Calculated properties

Cs2Li2RhO4 [Immm], +2% biaxial strain in the (001) plane / HSE / calculated band-gap energy: 1.84 eV
TaV5Rh2 [P-4m2], ε_biax = +1% in the (001) plane / BEEF-vdW / atomic volume: 14.6 Å³/atom
Pd3TeSSe4 [P3m1], under biaxial strain of +1.5% in the (0001) plane, other dimensions fixed / HSE06+D3(BJ) / DOS within ~0.2 eV of E_F: 0.319 states/eV per atom
Ti2Fe2Rh2ZnAl [P-4m2] / PET-OMat-S (machine-learned potential) / bulk elastic modulus: 178 GPa
LuCoF5 [C2/c] / SOGGA (remark: doubtful: it includes the strain energy of another functional's geometry) / formation energy per atom: -2.92 eV atom⁻¹
Heusler VCo2Si / PBEsol+SOC / total magnetic moment per atom: 0.66 Bohr magnetons per atom
Mg3InSn4 [Pmmm] / BEEF-vdW / DOS within ~0.2 eV of E_F: 0.473 states/eV per atom
Pd5AuGe3 [P63/mcm], 2.5 GPa / HSE / atomic volume: 15.1 Å³/atom
Hf3SSe5 [P31m] / r2SCAN+D3(BJ) / single-crystal elastic constant C13: 7.97 GPa / single-crystal elastic constant C33: 35.88 GPa / single-crystal elastic constant C44: 10.46 GPa / Poisson's ratio (Voigt–Reuss–Hill average): 0.214
YInCO [R-3m] / GGA-PBEsol / atomic volume: 15.4 Å³/atom
Ti5Se4 [I4/m] / SevenNet-l3i5 (machine-learned potential) / formation energy per atom: -1.09 eV atom⁻¹
In2Al4As3P3 [P3m1] / r2SCANh / calculated lowest direct band-gap energy E_dir: 2.054 eV
Ga7AlSe5S3 [P3m1], under +4.5% shear between [1-100] and [11-20] / r2SCAN+D3(BJ) / electron effective mass: 0.52 m₀
BaGa2Se4 [Cccm], under biaxial strain of +2.25% in the (010) plane, other dimensions fixed / DD-r2SCANH / calculated band-gap energy: 3.27 eV
La2CoNiCu2Si4 [P4mm], +3% biaxial strain in the (110) plane / PET-OMat-S (machine-learned potential) / atomic volume: 17.1 Å³/atom
cubic CaSiO3 perovskite [Pm-3m] / PBEsol+D3 / harmonic mean of the directional hole effective masses: 0.849 m₀